Simulation summary

rVV10 gives AgPCO (space group P21/m) a ΔEf of -0.19 eV per atom.
PBEsol predicts that Cu5Ag3 (space group Amm2) has a ΔEf of 0.11 eV per atom.
r²SCAN+SOC gives Cd2Sn2As2BiSb (space group C2) a ΔEf of -0.08 eV per atom.
WC gives Zn2RhCu (space group P4mm) a ΔEf of -0.14 eV per atom.
SevenNet-0 (machine-learned potential) predicts that Ca2SnF8 (space group C2/m) has a ΔEf of -3.25 eV per atom.
LDA gives Co4Ni5 (space group I4/mmm) (remark: doubtful: it includes the strain energy of another functional's geometry) a ΔEf of 0.01 eV per atom.
HSE06 predicts that InGaAsP (space group R3m) has a ΔEf of -0.22 eV per atom.
HSE06 predicts that HfNb2Mo (space group Immm) (remark: doubtful: it includes the strain energy of another functional's geometry) has a ΔEf of -0.04 eV per atom.